Calculated properties

Within r2SCAN meta-GGA, Co₂WTi₃Ge₃ (space group #38) is found to have a heat of formation of -0.50 eV per atom. SnGe8C (space group R3m) was studied in MACE-MPA-0 (machine-learned potential), where its heat of formation equals 0.30 eV per atom. ZrCrGaC (space group P3m1) was studied in MACE-MPA-0 (machine-learned potential), where its heat of formation equals -0.35 eV per atom. Mg₂CdHf (space group #123) was studied in DFT-LDA, where its heat of formation equals 0.01 eV per atom. Within HSE06 hybrid DFT, GaAlZn₂Ag₂Se₆ (space group #1) is found to have a heat of formation of -0.72 eV per atom. Within rVV10, ordered Sn₀.₅Ge₀.₅Se (space group #123) is found to have a heat of formation of -0.35 eV per atom. HgAg₂GeS₂Te₂ (space group #40) was studied in r2SCAN meta-GGA, where its heat of formation equals -0.17 eV per atom. CoPt₂TiGe₂ (space group #187) was studied in DFT-LDA, where its heat of formation equals -0.29 eV per atom.